In the lab, Tl4GeS4 (phase not stated) shows a band gap of 2.1 eV.
Q: What does HSE06 with spin-orbit coupling give for Tl4GeS4 in Cc?
A: The spin splitting at the conduction edge in HSE06 is 97 meV, the band gap with spin-orbit coupling in HSE06 is 2.12 eV, the share of the valence edge's spins on one axis in HSE06 is 75 %, the spin splitting at the valence edge in HSE06 is 16 meV, the linear coefficient of the valence edge's spin splitting in HSE06 is 0.13 eV Å and the excess of the least direct gap over the band gap with spin-orbit coupling in HSE06 is 0.18 eV.

Q: What does HSE06 with spin-orbit coupling give for P<sub>4</sub>O<sub>6</sub> in P2<sub>1</sub>/m?
A: The spin splitting at the conduction edge in HSE06 is 0.000 meV, the band gap with spin-orbit coupling in HSE06 is 4.82 eV, the spin splitting at the valence edge in HSE06 is 0.000 meV, the linear coefficient of the valence edge's spin splitting in HSE06 is 0.00 eV Å, the linear coefficient of the conduction edge's spin splitting in HSE06 is 0.00 eV Å and the excess of the least direct gap over the band gap with spin-orbit coupling in HSE06 is 0.06 eV.

Task: estimate the HSE06 with spin-orbit coupling result for H<sub>3</sub>O<sub>2</sub> in C2/c.
Answer: spin splitting at the conduction edge in HSE06 0.000 meV, band gap with spin-orbit coupling in HSE06 6.24 eV, spin splitting at the valence edge in HSE06 0.000 meV, linear coefficient of the valence edge's spin splitting in HSE06 0.00 eV Å, linear coefficient of the conduction edge's spin splitting in HSE06 0.00 eV Å and excess of the least direct gap over the band gap with spin-orbit coupling in HSE06 0.27 eV

Task: estimate the HSE06 with spin-orbit coupling result for NaP in P2<sub>1</sub>2<sub>1</sub>2<sub>1</sub>.
Answer: spin splitting at the conduction edge in HSE06 0.000 meV, band gap with spin-orbit coupling in HSE06 1.59 eV, spin splitting at the valence edge in HSE06 3 meV, linear coefficient of the conduction edge's spin splitting in HSE06 0.02 eV Å, excess of the least direct gap over the band gap with spin-orbit coupling in HSE06 0.04 eV and valley splitting of the valence edge in HSE06 0.000 meV